Simulation summary

Crystal & System & Functional & Remark & Result \\
\hline
Al-terminated θ-CuAl2(110) under a thin melt-quenched SiC layer & layer of 44 atoms per nm², mean of 2 samples, cut with its top layer 1.35 Å above the next (Al) layer, termination variant 1, 163 Å² surface cell & LAK + Boltzmann transport & the same calculation in r2SCAN missed its lab check on pure metals; a learned potential made the layer & diffuseness 1 - p of electron scattering (share of drift momentum lost, 0 if specular) 0.871; added resistivity times thickness per surface of a thick film (averaged over current directions) 11.71 μΩ cm nm; added resistivity times thickness per surface of a thick film (current along [001]) 10.47 μΩ cm nm; added resistivity times thickness per surface of a thick film (current along [1-10]) 12.95 μΩ cm nm \\
melt-quenched TaN thin film on bcc W(100) & layer of 44 atoms per nm², mean of 2 samples, 161 Å² surface cell & r2SCAN + Boltzmann transport & this method missed its lab check; a learned potential made the layer; the bare face reconstructs in this cell & diffuseness 1 - p of electron scattering (share of drift momentum lost, 0 if specular) 0.700; added resistivity times thickness per surface of a thick film 13.62 μΩ cm nm \\
C54 TiSi2(001) with 8.3 H atoms per nm², deposited at random and annealed & mean of 2 samples, 157 Å² surface cell, with a the shortest axis and c the longest & r2SCAN + Boltzmann transport & this method missed its lab check on pure metals; the bare face reconstructs in this cell & diffuseness 1 - p of electron scattering (share of drift momentum lost, 0 if specular) 0.763; added resistivity times thickness per surface of a thick film (averaged over current directions) 12.54 μΩ cm nm; added resistivity times thickness per surface of a thick film (current along [100]) 13.94 μΩ cm nm; added resistivity times thickness per surface of a thick film (current along [010]) 11.12 μΩ cm nm \\
CsCl-type RhAl(110) roughened by a half-monolayer strip of its own atoms between two straight steps & steps about 12.6 Å apart, 75 Å² surface cell & r2SCAN + Boltzmann transport & this method missed its lab check on pure metals & diffuseness 1 - p of electron scattering (share of drift momentum lost, 0 if specular) 0.349; added resistivity times thickness per surface of a thick film (averaged over current directions) 9.88 μΩ cm nm; added resistivity times thickness per surface of a thick film (current along [001], parallel to the steps) 11.07 μΩ cm nm; added resistivity times thickness per surface of a thick film (current along [1-10], across the steps) 8.71 μΩ cm nm \\
fcc Al(111) with an ordered adlayer of one H atom per primitive surface cell & primitive surface cell & r2SCAN + Boltzmann transport & this method missed its lab check; the layer's order was imposed; the layer has no moiré or disorder to scatter from & diffuseness 1 - p of electron scattering (share of drift momentum lost, 0 if specular) 0.999; added resistivity times thickness per surface of a thick film 9.46 μΩ cm nm \\
Ni-terminated NiAl(210) surface, CsCl structure type, atomically flat and clean & primitive surface cell & LAK + Boltzmann transport & the same calculation in r2SCAN missed its lab check on pure metals & diffuseness 1 - p of electron scattering (share of drift momentum lost, 0 if specular) 0.747; added resistivity times thickness per surface of a thick film (averaged over current directions) 9.77 μΩ cm nm; added resistivity times thickness per surface of a thick film (current along [001]) 8.11 μΩ cm nm; added resistivity times thickness per surface of a thick film (current along [1-20]) 11.42 μΩ cm nm; diffuseness 1 - p of electron scattering (share of drift momentum lost, 0 if specular) (before relaxation) 0.739; added resistivity times thickness per surface of a thick film (if it were fully diffuse) 13.07 μΩ cm nm \\
fcc Rh(111) with one adsorbed Ti atom per cell & 100 Å² surface cell & r2SCAN + Boltzmann transport & this method missed its lab check & diffuseness 1 - p of electron scattering (share of drift momentum lost, 0 if specular) 0.778; added resistivity times thickness per surface of a thick film 4.04 μΩ cm nm; diffuse-scattering cross-section per defect 14.5 Å²; rise in resistivity times thickness over the clean surface's, scaled to one defect per nm² 0.75 μΩ cm nm \\
Si/Cu(111) (fcc) with one Si adatom per cell & 89 Å² surface cell & LAK + Boltzmann transport & the same calculation in r2SCAN missed its lab check & diffuseness 1 - p of electron scattering (share of drift momentum lost, 0 if specular) 0.525; added resistivity times thickness per surface of a thick film 6.16 μΩ cm nm; diffuse-scattering cross-section per defect 28.5 Å²; rise in resistivity times thickness over the clean surface's, scaled to one defect per nm² 3.35 μΩ cm nm \\
O-adsorbed PtSi(010) surface in the MnP structure, 1 O atom per cell & 134 Å² surface cell & r2SCAN + Boltzmann transport & this method missed its lab check on pure metals & diffuseness 1 - p of electron scattering (share of drift momentum lost, 0 if specular) 0.708; added resistivity times thickness per surface of a thick film (averaged over current directions) 20.60 μΩ cm nm; added resistivity times thickness per surface of a thick film (current along [100]) 20.28 μΩ cm nm; added resistivity times thickness per surface of a thick film (current along [001]) 20.91 μΩ cm nm; diffuse-scattering cross-section per defect 53.6 Å²; rise in resistivity times thickness over the clean surface's, scaled to one defect per nm² 15.60 μΩ cm nm \\
N adsorbed on Al-terminated RuAl(100) (CsCl structure, one adatom per cell) & 142 Å² surface cell & PBEsol + Boltzmann transport & the same calculation in r2SCAN missed its lab check on pure metals; a wider cell would probably scatter more & diffuseness 1 - p of electron scattering (share of drift momentum lost, 0 if specular) 0.194; added resistivity times thickness per surface of a thick film 1.64 μΩ cm nm; diffuse-scattering cross-section per defect 25.6 Å²; rise in resistivity times thickness over the clean surface's, scaled to one defect per nm² 2.17 μΩ cm nm \\
thin melt-quenched SiC liner on CsCl-type RuAl(110) & layer of 44 atoms per nm², mean of 2 samples, 101 Å² surface cell & r2SCAN + Boltzmann transport & this method missed its lab check on pure metals; a learned potential made the layer & diffuseness 1 - p of electron scattering (share of drift momentum lost, 0 if specular) 0.481; added resistivity times thickness per surface of a thick film (averaged over current directions) 5.25 μΩ cm nm; added resistivity times thickness per surface of a thick film (current along [001]) 1.93 μΩ cm nm; added resistivity times thickness per surface of a thick film (current along [1-10]) 8.57 μΩ cm nm \\
hcp Ru(0001) with one adsorbed F atom per cell & 101 Å² surface cell & r2SCAN + Boltzmann transport & this method missed its lab check & diffuseness 1 - p of electron scattering (share of drift momentum lost, 0 if specular) 0.151; added resistivity times thickness per surface of a thick film 1.08 μΩ cm nm; diffuse-scattering cross-section per defect 11.7 Å²; rise in resistivity times thickness over the clean surface's, scaled to one defect per nm² 0.84 μΩ cm nm \\
aluminum-terminated (001) face of theta-phase CuAl$_2$ after adsorption of one nitrogen atom per cell & 144 Å² surface cell & r2SCAN + Boltzmann transport & this method missed its lab check on pure metals & diffuseness 1 - p of electron scattering (share of drift momentum lost, 0 if specular) 0.347; added resistivity times thickness per surface of a thick film 6.90 μΩ cm nm; diffuse-scattering cross-section per defect 23.4 Å²; rise in resistivity times thickness over the clean surface's, scaled to one defect per nm² 4.66 μΩ cm nm \\
Si-terminated C11b MoSi2(001) with a flat, clean surface & cut with its top layer 1.33 Å above the next (Si) layer, primitive surface cell & PBEsol + Boltzmann transport & the same calculation in r2SCAN missed its lab check on pure metals & diffuseness 1 - p of electron scattering (share of drift momentum lost, 0 if specular) 0.007; added resistivity times thickness per surface of a thick film 0.39 μΩ cm nm; diffuseness 1 - p of electron scattering (share of drift momentum lost, 0 if specular) (before relaxation) 0.006; added resistivity times thickness per surface of a thick film (if it were fully diffuse) 58.18 μΩ cm nm \\
O-adsorbed IrAl(110) surface in the CsCl structure, 1 O atom per cell & 101 Å² surface cell & LAK + Boltzmann transport & the same calculation in r2SCAN missed its lab check on pure metals; a wider cell would probably scatter more & diffuseness 1 - p of electron scattering (share of drift momentum lost, 0 if specular) 0.363; added resistivity times thickness per surface of a thick film (averaged over current directions) 17.74 μΩ cm nm; added resistivity times thickness per surface of a thick film (current along [001]) 8.27 μΩ cm nm; added resistivity times thickness per surface of a thick film (current along [1-10]) 27.50 μΩ cm nm; diffuse-scattering cross-section per defect 7.8 Å²; rise in resistivity times thickness over the clean surface's, scaled to one defect per nm² 3.83 μΩ cm nm \\
bcc Mo(110) with one adsorbed Al atom per cell & 112 Å² surface cell & r2SCAN + Boltzmann transport & this method missed its lab check & diffuseness 1 - p of electron scattering (share of drift momentum lost, 0 if specular) 0.370; added resistivity times thickness per surface of a thick film (averaged over current directions) 3.90 μΩ cm nm; added resistivity times thickness per surface of a thick film (current along [001]) 4.68 μΩ cm nm; added resistivity times thickness per surface of a thick film (current along [1-10]) 3.12 μΩ cm nm; diffuse-scattering cross-section per defect 29.7 Å²; rise in resistivity times thickness over the clean surface's, scaled to one defect per nm² 3.13 μΩ cm nm \\
fcc Ir(100) roughened by 0.5 monolayer of its own atoms on random lattice sites & mean of 2 samples, 118 Å² surface cell & PBEsol + SOC + Boltzmann transport & the same calculation in r2SCAN missed its lab check & diffuseness 1 - p of electron scattering (share of drift momentum lost, 0 if specular) 0.834; added resistivity times thickness per surface of a thick film 6.41 μΩ cm nm \\
N adsorbed on fluorite-type AuAl$_2$(110) (one atom per surface cell) & 153 Å² surface cell & r2SCAN + Boltzmann transport & this method missed its lab check on pure metals; the bare face reconstructs in this cell; includes a change of the whole surface's reconstruction & diffuseness 1 - p of electron scattering (share of drift momentum lost, 0 if specular) 0.654; added resistivity times thickness per surface of a thick film (averaged over current directions) 11.61 μΩ cm nm; added resistivity times thickness per surface of a thick film (current along [1-10]) 12.28 μΩ cm nm; added resistivity times thickness per surface of a thick film (current along [001]) 10.96 μΩ cm nm; diffuse-scattering cross-section per defect 56.6 Å²; rise in resistivity times thickness over the clean surface's, scaled to one defect per nm² 10.06 μΩ cm nm \\
fcc Ir(110) under a thin melt-quenched Al2O3 layer & layer of 52 atoms per nm², mean of 2 samples, 125 Å² surface cell & r2SCAN + Boltzmann transport & this method missed its lab check; a learned potential made the layer & diffuseness 1 - p of electron scattering (share of drift momentum lost, 0 if specular) 0.717; added resistivity times thickness per surface of a thick film (averaged over current directions) 5.01 μΩ cm nm; added resistivity times thickness per surface of a thick film (current along [1-10]) 3.84 μΩ cm nm; added resistivity times thickness per surface of a thick film (current along [001]) 6.17 μΩ cm nm \\
Ti-terminated L10 TiAl(001) with a flat, clean surface & primitive surface cell & LAK + Boltzmann transport & the same calculation in r2SCAN missed its lab check on pure metals; a lower electronic state was found but not used & diffuseness 1 - p of electron scattering (share of drift momentum lost, 0 if specular) 0.020; added resistivity times thickness per surface of a thick film 0.26 μΩ cm nm; diffuseness 1 - p of electron scattering (share of drift momentum lost, 0 if specular) (before relaxation) 0.024; added resistivity times thickness per surface of a thick film (if it were fully diffuse) 12.91 μΩ cm nm \\
Al-terminated C15 Al2La(111) with a flat, clean surface & cut with its top layer 1.76 Å above the next (La) layer, primitive surface cell & PBEsol + Boltzmann transport & the same calculation in r2SCAN missed its lab check on pure metals & diffuseness 1 - p of electron scattering (share of drift momentum lost, 0 if specular) 0.959; added resistivity times thickness per surface of a thick film 28.52 μΩ cm nm; diffuseness 1 - p of electron scattering (share of drift momentum lost, 0 if specular) (before relaxation) 0.972; added resistivity times thickness per surface of a thick film (if it were fully diffuse) 29.75 μΩ cm nm \\
bcc W(110) with a flat, clean surface & 114 Å² surface cell & r2SCAN + Boltzmann transport & this method missed its lab check & diffuseness 1 - p of electron scattering (share of drift momentum lost, 0 if specular) 0.041; added resistivity times thickness per surface of a thick film (averaged over current directions) 0.59 μΩ cm nm; added resistivity times thickness per surface of a thick film (current along [001]) 0.47 μΩ cm nm; added resistivity times thickness per surface of a thick film (current along [1-10]) 0.71 μΩ cm nm; diffuseness 1 - p of electron scattering (share of drift momentum lost, 0 if specular) (before relaxation) 0.048; added resistivity times thickness per surface of a thick film (if it were fully diffuse) 14.54 μΩ cm nm \\
Si-terminated NiSi(101) surface, MnP structure type, atomically flat and clean & cut with its top layer 0.63 Å above the next (Si) layer, termination variant 1, primitive surface cell & PBEsol + Boltzmann transport & the same calculation in r2SCAN missed its lab check on pure metals & diffuseness 1 - p of electron scattering (share of drift momentum lost, 0 if specular) 0.436; added resistivity times thickness per surface of a thick film (averaged over current directions) 11.62 μΩ cm nm; added resistivity times thickness per surface of a thick film (current along [010]) 9.25 μΩ cm nm; added resistivity times thickness per surface of a thick film (current along [10-1]) 14.00 μΩ cm nm; diffuseness 1 - p of electron scattering (share of drift momentum lost, 0 if specular) (before relaxation) 0.430; added resistivity times thickness per surface of a thick film (if it were fully diffuse) 26.63 μΩ cm nm \\
Si-terminated MnP-type RhSi(100) with a flat, clean surface & cut with its top layer 0.73 Å above the next (Si) layer, primitive surface cell & LAK + Boltzmann transport & the same calculation in r2SCAN missed its lab check on pure metals & diffuseness 1 - p of electron scattering (share of drift momentum lost, 0 if specular) 0.644; added resistivity times thickness per surface of a thick film (averaged over current directions) 15.73 μΩ cm nm; added resistivity times thickness per surface of a thick film (current along [010]) 7.41 μΩ cm nm; added resistivity times thickness per surface of a thick film (current along [001]) 24.25 μΩ cm nm; diffuseness 1 - p of electron scattering (share of drift momentum lost, 0 if specular) (before relaxation) 0.695; added resistivity times thickness per surface of a thick film (if it were fully diffuse) 24.41 μΩ cm nm \\